- Au3In3BiSb2 (space group P3m1), gallium incorporated on the gold sublattice (Ga_Au) (next to 4 In and 4 Sb), sublattice concentration 1/12: r²SCAN-L (remark: doubtful) DOS near EF (about ±0.4 eV) 0.389 states/eV per atom
- GaAlBi2 (space group R3m): HSE DOS near EF (about ±0.4 eV) 0.050 states/eV per atom
- Ti2Ta5 (space group I4/mmm), neutral carbon interstitial defect (C_i), 35 atoms per supercell: BEEF-vdW DOS near EF (about ±0.4 eV) 1.402 states/eV per atom
- MgY3Ir2RhZn2 (space group Amm2), neutral Zn-on-Rh antisite, 36-atom cell: r²SCAN DOS near EF (about ±0.4 eV) 0.518 states/eV per atom
- Co2AlGe2 (space group P-3m1), neutral N interstitial, 30-atom cell: GGA-PBEsol (remark: doubtful: the average over energy may be far from the value at the Fermi level itself, and can even change the other way) DOS near EF (about ±0.4 eV) 0.370 states/eV per atom
- Mg4Rh3Ni (space group R-3m), neutral Rh-on-Ni antisite, 32-atom cell: HISS DOS near EF (about ±0.4 eV) 0.341 states/eV per atom
- TaCrAlC (space group P-6m2), neutral aluminum monovacancy (V_Al) (next to 6 Al and 6 Ta), 32 atoms per supercell: HSE DOS near EF (about ±0.4 eV) 0.282 states/eV per atom, near-EF spin polarization 17.72 %, maximum local spin moment 2.101 μ_B
- Zr6RhAs2 (space group P31m), neutral nitrogen interstitial defect (N_i), 27 atoms per supercell: HSE DOS near EF (about ±0.4 eV) 0.488 states/eV per atom
- Sr2NiCuAs2 (space group P-6m2), neutral antisite copper on the arsenic sublattice (Cu_As) (next to 3 Ni), 24 atoms per supercell: rev-vdW-DF2 (remark: doubtful) DOS near EF (about ±0.4 eV) 0.425 states/eV per atom
- Ta5Nb4Pd (space group P4/mmm): r²SCAN DOS near EF (about ±0.4 eV) 1.072 states/eV per atom
- MgNi2Cu3 (space group P6/mmm), lithium incorporated on the magnesium sublattice (Li_Mg), sublattice concentration 1/6: MS-PBEl DOS near EF (about ±0.4 eV) 0.797 states/eV per atom
- Hf8C4N3 (space group C2/m): v2-sregTM DOS near EF (about ±0.4 eV) 0.241 states/eV per atom
- WB (space group C2/c): r²SCAN+rVV10+SOC DOS near EF (about ±0.4 eV) 0.354 states/eV per atom
- Np2Pt2In (space group P4/mbm), hafnium incorporated on the neptunium sublattice (Hf_Np), sublattice concentration 1/12: r²SCAN (remark: not the ground state) DOS near EF (about ±0.4 eV) 0.910 states/eV per atom, near-EF spin polarization 42.43 %, total magnetic moment per cell 41.63 μ_B, maximum local spin moment 3.712 μ_B
- TiRhCo2 (space group P4/mmm), neutral Ti-on-Rh antisite, 32-atom cell: r²SCAN DOS near EF (about ±0.4 eV) 1.089 states/eV per atom
- Hf2NbPd9 (space group P4/mmm): GGA-PBEsol DOS near EF (about ±0.4 eV) 0.747 states/eV per atom
- ScZrNi4Al2 (space group P-6m2), gallium incorporated on the aluminum sublattice (Ga_Al), 12.5% Ga doping: vdW-DF-C09 DOS near EF (about ±0.4 eV) 0.645 states/eV per atom
- Ta4MoS3Se7 (space group Cm), arsenic incorporated on the sulfur sublattice (As_S) (site 3 of 3), sublattice concentration 1/9: BEEF-vdW DOS near EF (about ±0.4 eV) 0.553 states/eV per atom
- Ti2Co6B (space group Fm-3m), platinum incorporated on the cobalt sublattice (Pt_Co), sublattice concentration 1/24: r²SCAN (remark: doubtful) DOS near EF (about ±0.4 eV) 0.382 states/eV per atom, near-EF spin polarization -46.33 %, total magnetic moment per cell 10.77 μ_B, maximum local spin moment 0.867 μ_B
- IrB (space group P63/mmc), neutral boron monovacancy (V_B), 32 atoms per supercell: TASK DOS near EF (about ±0.4 eV) 0.254 states/eV per atom
- pyrite IrO2: OFR2 DOS near EF (about ±0.4 eV) 0.621 states/eV per atom
- MgRh2In (space group P4/mmm), neutral antisite indium on the rhodium sublattice (In_Rh), 32 atoms per supercell: rev-vdW-DF2 DOS near EF (about ±0.4 eV) 0.286 states/eV per atom
- La3Pt2Ge4 (space group C2/m), lutetium incorporated on the lanthanum sublattice (Lu_La) (site 2 of 2), 16.7% Lu doping: GGA-PBEsol DOS near EF (about ±0.4 eV) 0.514 states/eV per atom
- La4GaSn3 (space group Pmm2): vdW-DF-cx DOS near EF (about ±0.4 eV) 0.863 states/eV per atom
- Ta3W2Mo4 (space group P-3m1), Hf substituting for Ta (14-fold site), 1 in 12: r²SCAN+SOC DOS near EF (about ±0.4 eV) 0.510 states/eV per atom
- Co21Ga2B6 (space group Fm-3m), nickel incorporated on the cobalt sublattice (Ni_Co) (next to 2 B), sublattice concentration 1/21: GGA-PBEsol DOS near EF (about ±0.4 eV) 1.161 states/eV per atom, near-EF spin polarization -38.54 %, total magnetic moment per cell 18.69 μ_B, maximum local spin moment 1.568 μ_B
- ZrNbRuC (space group P-6m2), tantalum incorporated on the niobium sublattice (Ta_Nb), sublattice concentration 1/8: HSE DOS near EF (about ±0.4 eV) 0.490 states/eV per atom
- Sc2Ni12P7 (space group P-6), neutral P-on-Sc antisite (15-fold site), 42-atom cell: GGA-PBEsol DOS near EF (about ±0.4 eV) 0.514 states/eV per atom
- Au3In4Sn2 (space group P3m1), antimony incorporated on the tin sublattice (Sb_Sn) (site 1 of 2), sublattice concentration 1/8: SG4 DOS near EF (about ±0.4 eV) 0.350 states/eV per atom
- YPd2Si (space group Pnma): r²SCAN DOS near EF (about ±0.4 eV) 0.380 states/eV per atom
- Mn3TeO8 (space group C2/m), nitrogen incorporated on the oxygen sublattice (N_O) (site 1 of 3), 12.5% N doping: rVV10 (remark: not the ground state; doubtful: this method may have relaxed the cell to another structure than the given one) DOS near EF (about ±0.4 eV) 0.398 states/eV per atom, near-EF spin polarization -14.59 %, total magnetic moment per cell 7.915 μ_B, maximum local spin moment 2.563 μ_B
- VMoPt4Si6 (space group Pm), neutral silicon monovacancy (v_Si) (site 5 of 6), 24 atoms per supercell: r²SCAN DOS near EF (about ±0.4 eV) 0.379 states/eV per atom